An O atom (neighbours Zn at 1.98 Å (which has 4 O), Zn at 2.01 Å (3 O), In at 2.14 Å (6 O), In at 2.15 Å (6 O); 2.64 Å from the defect) at an O vacancy holding one H (charge -1; as H on metal; the missing O was bonded to 4 Zn; nearest metals Zn at 1.7 Å, Zn at 1.7 Å, Zn at 1.9 Å, Zn at 2.3 Å and Zn at 3.2 Å) in amorphous In-Zn oxide (In:Zn = 1:2) was studied in HSE06 on r2SCAN geometries (remark: such values missed their lab check; a learned potential made the glass; it may ionize in a larger cell; metals trap two of the electrons, and in HSE06 such forms are almost never as stable as charge +1), where its ¹⁷O C_Q equals 1.94 MHz and its asymmetry parameter η of the electric field gradient tensor equals 0.44.
Within LAK on r2SCAN geometries, an O atom (bonded to 4 In; 2.78 Å from the defect) at an O vacancy holding one H (charge +1; as H on metal; the missing O was bonded to 4 In; nearest metals In at 2.3 Å, In at 2.4 Å, In at 2.5 Å, In at 2.6 Å and In at 3.5 Å) in amorphous In2O3 (remark: such values missed their lab check; a learned potential made the glass) is found to have a ¹⁷O C_Q of 2.51 MHz.
Within ωB97X-D3(BJ), gaseous Ru(NH2)(hfac)(CO)2 (name: amidodicarbonyl(hexafluoroacetylacetonato)ruthenium) is found to have an O–Ru–O valence angle of 88 °.
Within r2SCAN+rVV10, antipolar orthorhombic (Pbca) Hf0.5Zr0.5O2 with S on 6.25% of the anion sites (zero external stress, random alloy modelled by one Hf$_{16}$Zr$_{16}$O$_{60}$S$_{4}$ SQS) (remark: not checked against measurements) is found to have a calculated electronic band gap (counting any defect levels) of 2.74 eV.
an O vacancy near the interface of amorphous Al2O3 on amorphous SiO2 (0.9 Å into the amorphous SiO2 from interface 1, total charge 0, reaction: Si-Si + a free H atom → Si• + H-Si, or a bridge of H) was studied in r2SCAN + harmonic transition-state theory (remark: one path at one site in one model; only H's modes are counted; no tunnelling; not checked against measurements), where its H/D KIE for the reverse step at 125 °C equals 3.9 and its H/D KIE for the reverse step at 400 °C equals 2.2.
Within r2SCAN+rVV10, the reaction F* + H* → HF(g) (recombinative desorption) at facing atoms of two dimer rows (Si-F and Ge-H) on otherwise clean Si(001)-2×1 (2.36 nm² cell) (remark: this method missed its lab check on barriers; a bare dimer is flat rather than buckled in some state; a spin crossing wasn't calculated; a state with two lone dangling bonds may have a lower, spin-polarized form) is found to have a barrier height of 2.99 eV and a reverse activation energy from the adsorbed products of 0.44 eV.
The solute element Sb at the (111)-oriented free surface of copper (Fm$\bar{3}$m) (surface: vicinal (332) (unreconstructed), step: B (close-packed, triangular microfacet), terrace width: 11.7 Å, line density: 1 Sb/7.6 Å of step, site: substitutional Sb_Cu (top layer, mid-terrace)) was studied in DFT-PBEsol, where its height relative to the unrelaxed terrace equals 0.50 Å and its d$_{min}$(Sb-Cu) equals 2.62 Å.
the reaction AlH(CH3)Cl* → Al(CH3)Cl* + H* on Al/Ru-terminated RuAl(110) was studied in rev-vdW-DF2 (remark: this method puts whole depositions too far uphill), where its Δ$_{r}$E for separately adsorbed species equals 0.03 eV.
Within PBEsol ΔSCF on r2SCAN+rVV10 geometries, a surface Ru atom (bonded to 9 Ru, and to N of the adsorbate; 1.2 Å below the adsorbate-free surface's top heavy atom) beside intact adsorbed NH on (2×2)-O_hcp/Ru(0001) at θ_O = 0.25 (coverage = 0.99/nm2) is found to have a Ru 3d5/2 core-level binding energy (CLBE, Fermi-level reference, aligned to one measured peak) of 279.76 eV and a Ru 3d5/2 relative binding energy (substrate line set to zero) of -0.24 eV.
Within r2SCAN ΔSCF on HSE06 geometries, an Al atom (bonded to 4 O at 1.77 to 1.90 Å and 1 F at 1.96 Å; bonded to the added F; 1.8 Å into the amorphous Al2O3 from the interface at the Ga face (0001) of Al0.25Ga0.75N) at a Ga dangling bond (backed by three N) with added F (charge 0; 0.2 Å into the Al0.25Ga0.75N from the interface at the Ga face (0001) of Al0.25Ga0.75N) in a stack of Al2O3 on Al0.25Ga0.75N(0001) (remark: atoms' shifts narrowly missed their lab check; one small model of the interface; the glass has partly ordered; the frozen core made Al's shifts 12% off in test molecules) is found to have a change in the same atom's Al 2p binding energy on introducing the defect of 0.04 eV.
The reaction O(surface) + Cl2(g) → 2 Cl(surface) + 1/2 O2(g) on surface obtained from clean α-MoO$_{3}$(010) by exchanging 3.1 O/nm² for 2 Cl apiece (lateral cell area of 1.29 nm²) was studied in rev-vdW-DF2//r2SCAN+rVV10 (remark: not checked against measurements; a rebuilt layer, which a real surface needn't reach; the slab may be too thin), where its average reaction energy from zero to this coverage equals 0.67 eV.
An O atom (bonded to 1 In and 3 Zn at 1.96 to 2.16 Å) in amorphous ternary oxide containing indium and zinc in a mole ratio of 1 to 5 (sample 4, generated by quenching, no defect introduced) was studied in r2SCAN with semicore states (remark: such values missed their lab check; a learned potential made the glass), where its ¹⁷O C_Q equals -3.21 MHz.